Calculated properties

compound	symmetry	system	functional	remark	E_f [eV]
Sc5Co2Te	Fmmm	neutral antisite Te on the Co sublattice, 32-atom cell, from the pure elements	vdW-DF2	-	0.15
SnCr2Te4	I4_1/amd	neutral Sn vacancy, 28-atom cell, from the pure elements	AM05	doubtful: it includes the strain energy of another functional's geometry	0.23
HfTa2NbC4	Pmm2	neutral Ta vacancy (site 1 of 2), 32-atom cell, from the pure elements	DFT (PBEsol)	doubtful	5.50
YCu2Ga2	I4/mmm	neutral Y-on-Ga antisite, 25-atom cell, from the pure elements	DFT (PBEsol)	-	1.96
Zr2IrCo	R-3m	neutral Ir vacancy, 32-atom cell, from the pure elements	r2SCAN meta-GGA	-	2.82
VW5N6	P-6m2	neutral W vacancy (site 2 of 3), 48-atom cell, from the pure elements	DFT (PBEsol)	doubtful	-2.15
ScTiPd2	P4/mmm	neutral Sc-on-Pd antisite, 32-atom cell, from the pure elements	optB88-vdW	doubtful: it includes the strain energy of another functional's geometry	1.78
MgLa14Bi	P4/mmm	neutral La vacancy (site 2 of 5), 32-atom cell, from the pure elements	mBEEF	doubtful: it includes the strain energy of another functional's geometry	1.35
Ga3As2Sb	R3	neutral Ga vacancy (site 4 of 4), 24-atom cell, from the pure elements	DFT (PBEsol)	doubtful	2.71
ScGe3	Cmcm	neutral B interstitial, 32-atom cell, Sc-rich	r2SCAN+D3(BJ)	doubtful: it includes the strain energy of another functional's geometry	1.33
ZnMn3O7	R-3	neutral native Mn interstitial, 44-atom cell, from the pure elements	DFT (PBEsol)	not the ground state	-1.12
V4W3	I4/mmm	neutral W vacancy (14-fold site), 35-atom cell, V-rich	DFT (PBEsol)	-	3.65